Simulation summary

Calculations on V5NiIn2 in I4/mcm with r2SCAN meta-GGA yield a K_0 of 102 GPa.
With r2SCAN meta-GGA, we obtain for TlGaO3 in #148 a K_0 of 171 GPa.